DFT results

## monoclinic Cu₂HfSe₂Te (110) in C2/m, No. 12, film thickness 11.5 Å
r2SCAN results
CBM depth below vacuum: 4.44 eV

## TaNbCrRu in P4mm, (110) surface, 6.6 Å film
HSE06 results
mean density of states in a window of roughly ±0.2 eV centred on EF: 0.381 states/eV per atom
degree of spin polarisation around EF: -12.71 %
maximum local spin moment: 3.304 Bohr magnetons

## CaLa₂O₂, (101) film, roughly 12 angstroms thick, using the ordered phase's crystallographic axes, outermost lanthanum atoms replaced by praseodymium
PBEsol results
mean density of states in a window of roughly ±0.2 eV centred on EF: 1.615 states/eV per atom
degree of spin polarisation around EF: 48.73 %
maximum local spin moment: 2.009 Bohr magnetons

## PoSbBr in P3m1
TASK results
calculated largest energy gap near the Fermi level: 1.027 eV
calculated energy gap between occupied and unoccupied states: 1.027 eV

## rhombohedral ordered ZnTa₀.₅Nb₁.₅N₄ in R3̄m, No. 166
r2SCAN results
ΔEf: -0.89 eV per atom

## trigonal ordered Cs₀.₅Na₂.₅Bi in P3m1, No. 156, neutral sodium vacancy (VNa) (next to 4 Bi, 1 Cs and 6 Na), 32-atom supercell
PBEsol results
calculated energy gap between occupied and unoccupied states: 0.000 eV

## trigonal TaMoS₂Se₂ in P3m1, No. 156, substitutional phosphorus on the selenium site (PSe) (site 1 of 4), 1 of 12 replaced
TASK results
mean density of states in a window of roughly ±0.4 eV centred on EF: 0.422 states/eV per atom

## PtAl4Si in R-3m, neutral Si interstitial, 24-atom cell, from the pure elements
r²SCAN+SOC results
remark: doubtful
formation energy E_f: 1.89 eV

## Ga8Al3 in C2/m, (100) surface, 4.3 Å film
PBEsol+SOC results
remark: doubtful
work function Φ: 4.46 eV

## VPt4 in I4/m, (110) surface, 13.0 Å film
MEAM (force field) results
surface energy γ: 2.81 J/m²

## A15 W
SG4 results
mean density of states in a window of roughly ±0.4 eV centred on EF: 0.429 states/eV per atom

## tetragonal CoInSn in P4/mbm, No. 127
vdW-DF-cx results
calculated band gap: 0.00 eV

## tetragonal ordered Ta₀.₅Nb₀.₅C (001) in I4₁/amd, No. 141, film thickness 8.9 Å
r2SCAN results
work function Φ: 3.53 eV

## hexagonal ScSe in P6₃/mmc, No. 194, neutral oxygen in an interstitial position (Oᵢ), 36-atom simulation cell, Sc-rich chemical potentials
SevenNet-l3i5 (machine-learned potential) results
formation energy E_f: -3.37 eV

## monoclinic BaAuBiSe₃ (010) in P2₁/m, No. 11, film thickness 4.2 Å
r2SCAN results
remark: doubtful: the cells may differ in a second way, such as a distortion that only some of them made, so their differences needn't come from the stated change
ionisation energy: 4.87 eV

## tetragonal GaN in P4₂/mnm, No. 136, neutral gallium vacancy (VGa), 32-atom supercell
GW (G₀W₀@r²SCAN) results
calculated largest energy gap near the Fermi level: 1.447 eV
measured: undoped GaN (P63mc): band gap 3.44 eV (direct)